Simulation summary

Task: estimate the HSE06 result for Cs5Pb3F15 (space group P63mc).
Answer: theoretical lowest direct bandgap 2.80 eV

Task: estimate the r2SCAN result for H2B4O7 (space group P21).
Answer: net spin moment 0.00 μB per atom

Q: What does r2SCAN give for EuAsO₂I (space group No. 63)?
A: The E_form is -1.86 eV/atom.

Q: What does r2SCAN give for LiCrH₂ (space group No. 123)?
A: The cell volume per atom is 9.6 A^3/atom.

Task: estimate the HSE06 result for La2LuCl9 (space group Cmcm).
Answer: E_form -2.52 eV/atom

Q: What does r2SCAN give for CsKFe₂S₄ (space group No. 36)?
A: The net spin moment is 0.00 μB per atom.

Task: estimate the DD-r2SCANH with spin-orbit coupling result for YI₃ (space group No. 194).
Answer: DD-r²SCANH direct–fundamental gap difference E_g,dir − E_g 0.00 eV

Q: What does r2SCAN give for NdTaO4 (space group C2/c)?
A: The density ρ is 8.11 g/cm³ and the energy above the lowest-energy combination of other phases is -61 meV/atom.

Q: What does r2SCAN give for Ra₂TiTaO₆ (space group No. 225)?
A: The cell volume per atom is 13.9 A^3/atom.

Task: estimate the PBE result for ZrMoNi₂Ga₂ (space group No. 189).
Answer: cell volume per atom 14.8 A^3/atom

Task: estimate the HSE06 result for RbAlC₄ (space group No. 180).
Answer: theoretical E_g 5.15 eV

Q: What does PBE give for Mg₄OTe₃ (space group No. 215)?
A: The cell volume per atom is 41.7 A^3/atom.